Simulation summary

Formula; Symmetry; Case; Functional; Remark; Result
NaNiTc2O8; C2/m; -; r2SCAN+U; -; "magnetic moment on the nickel atom 1.61 μ_B; magnetic moment on the technetium atom -0.18 μ_B"
chromium rhodium nitride (Cr₃Rh₂N); P4₁32; -; r2SCAN; metallic, and in good metals electrons carry most of the heat; "bulk/shear modulus ratio 2.06; longitudinal speed of sound 5.78 km s⁻¹; vt 3.14 km s⁻¹; average acoustic velocity 3.50 km s⁻¹; Debye temperature (ΘD) 453 K; minimum lattice thermal conductivity 1.3 W/(m K)"
calcium nickel germanide (Ca₂NiGe); R3m; -; r2SCAN+rVV10; -; "real dielectric function ε1(633 nm) -4.0; ε2 at 633 nm 7.5"
C₁₄H₂₈CoNa₂O₂₀; P1̄; -; r2SCAN+U+rVV10; -; "G 13.4 GPa; Young modulus 34.9 GPa; ν 0.30; ρ_calc 1.85 g/cm³; bulk modulus under hydrostatic loading 24.8 GPa; elastic anisotropy (universal index) 2.1"
C15H11AgCl3N5O3; P-1; -; r2SCAN+rVV10; -; "effective DOS Nv (T = 300 K) 1.2e+21 cm^-3; ΔE(VB1–VB2) 0.30 eV"
SrZn₄Ga₃ intermetallic; P4/mmm; -; r2SCAN; -; electronic DOS at the Fermi energy 0.30 per eV per atom
SrAg₂GaSn intermetallic; I4mm; Sn-119 Moessbauer spectrometry; r2SCAN; -; "Sn isomer shift δ (vs. CaSnO₃ or SnO₂) 1.95 mm/s; quadrupole splitting (QS) at the Sn site -0.66 mm/s; main component Vzz of the EFG tensor at Sn 7.96 ×10²¹ V/m²; EFG asymmetry parameter η at the Sn site 0.00"
Cs3Bi2Br9; P-3m1; -; r2SCAN+rVV10; -; "bulk/shear modulus ratio 1.91; longitudinal speed of sound 2.36 km s⁻¹; vt 1.31 km s⁻¹; average acoustic velocity 1.46 km s⁻¹; Debye temperature (ΘD) 129 K; minimum lattice thermal conductivity 0.25 W/(m K)"
W2O2(PO4)(P2O7); P21/c; -; r2SCAN+U; -; net magnetic moment μ 0.00 μB per atom
nickel chloride (NiCl₃); P312; -; r2SCAN+U+rVV10; -; net magnetization 0.046 T
FeNiPtCu intermetallic; I4̄m2; -; r2SCAN; -; "net magnetization 0.98 T; Fermi-level spin polarization -44 %"
CaLa₃Ir₂ intermetallic; Ibam; -; r2SCAN; -; "DOS at EF with SOC 0.65 per eV per atom; SOC-corrected cohesive energy 5.01 eV per atom"
CoZnGa₄ intermetallic; Ibam; -; r2SCAN; -; worst-axis ρ0λ 32.2 ×10⁻¹⁶ Ω m²
TeSeO₄; Pmmn; -; r2SCAN+rVV10; -; "b-axis hole effective mass 0.81 mₑ; c-axis hole effective mass 0.83 mₑ; hole mass along the a-axis 3.7 mₑ"
lithium manganese gallium oxide (Li₂Mn₃GaO₈); C2/m; -; r2SCAN+U; -; bulk modulus B0 137 GPa
lanthanum indium fluoride (LaInF₆); Fm3̄m; -; HSE06; -; "computed minimum direct band gap 8.37 eV; computed band gap with SOC 8.08 eV"